Calculations on an ordered monolayer of C6H6O (R-OH → RO* + H*, R = phenyl, H* on a surface anion) on bare rutile GeO2(110) (3.74 molecules per nm², 2 per cell) with rev-vdW-DF2 (remark: this kind of calculation missed its lab check; sensitive to the slab's thickness; such tilts were far too large) yield a mean tilt angle θ of the tails relative to the surface normal of 30.5 deg.

With DFT-r2SCAN, we obtain for a Ga atom (bonded to 5 O at 1.89 to 1.97 Å) in amorphous Ga-Zn-O with Ga:Zn = 5:1 (undefected host, quenched structure no. 3) (remark: such values missed their lab check; a learned potential made the glass) a C_Q (e²qQ/h) of ⁷¹Ga of 17.5 MHz and a ηQ of 0.67.

Calculations on an O atom (of a hydroxyl; neighbours Zn at 2.00 Å (which has 4 O), In at 2.32 Å (6 O), In at 2.46 Å (6 O); H at 0.969 Å; 0.97 Å from the defect) at an O vacancy holding two H (charge +2; as one H on metal and a hydroxyl; the missing O was bonded to 1 In and 2 Zn; nearest metals Zn at 1.7 Å, In at 2.1 Å, Zn at 2.5 Å, In at 3.4 Å and In at 3.5 Å) in amorphous In-Zn-O with In:Zn = 2:1 with HSE06 ΔSCF on r2SCAN geometries (remark: a learned potential made the glass; without the cell's charged background, about 0.2 eV higher per unit of positive charge) yield an O 1s core-level binding energy shift relative to the O average in the defect-free film of 2.08 eV.

With HSE06 on r2SCAN geometries, we obtain for an O atom (bonded to 1 In and 3 Ga; 3.73 Å from the defect) at an O vacancy (charge +2; the missing O was bonded to 3 In and 1 Ga; nearest metals In at 2.4 Å, In at 2.5 Å, In at 2.5 Å, Ga at 2.5 Å and Ga at 3.2 Å) in amorphous In-Ga-Zn oxide (In:Ga:Zn = 1:4:1) (remark: such values missed their lab check; a learned potential made the glass; includes a lasting rearrangement of the glass) a ¹⁷O NMR quadrupolar coupling parameter C_Q of 2.13 MHz.

With PBE0-D3(BJ)/SMD//B3LYP-D4, we obtain for F⁻ attack on a Si(OSiH₃)F₂-OSiH₃ cluster representing SiO₂ with Si–O bond rupture in aqueous medium (with 4 extra explicit water molecules and 1 M etchant, via an associative route) (remark: this method missed its lab check) a free energy of adduct intermediate IM3 with respect to the isolated reactants at 25 °C of 34.1 kJ mol⁻¹ and a free energy of the product complex with respect to the isolated reactants at 25 °C of 1.9 kJ mol⁻¹.

Calculations on the reaction Ir(C2H4)2(Cp)* → Ir(cyclo[CCHCHCHCH])(C2H4)2* + H* on Ir(211) precovered with 7.7 O per nm² (periodic surface cell of 1.82 square nanometres) with optB88-vdW//rev-vdW-DF2 (remark: the same calculation in rev-vdW-DF2 missed its lab check on clean surfaces' barriers; it binds differently on the clean surface) yield a change in apparent activation energy relative to the clean surface, both measured from the gas phase of 2.21 eV.

With TASK on r2SCAN geometries, we obtain for thallium-doped InAs (F-43m) with a dopant concentration of 2.8×10²⁰ atoms/cm³ (1.56% of the indium replaced) (non-SOC calculation, ordered array of charge-neutral dopants, undoped r2SCAN+rVV10 cell parameters) (remark: not checked against measurements) an electron–dopant scattering potential (rms matrix element × cell volume) for states 0.45 Å⁻¹ apart and 1.25 eV from the band edge of 100 eV Å³.

Calculations on the reaction TiI4* → TiI3* + I* on Si-terminated C54-TiSi2(111) precovered with 3.7 N(CH3)2 per nm² (1.36 nm² cell) with optB88-vdW//rev-vdW-DF2 (remark: the same calculation in rev-vdW-DF2 missed its lab check on clean surfaces' barriers; the surface itself rearranges; the layer rearranges into a higher form than its reference, and a lower one may exist; it binds differently on the clean surface; the clean surface's value is doubtful) yield a change in apparent activation energy relative to the clean surface, both measured from the gas phase of 1.87 eV.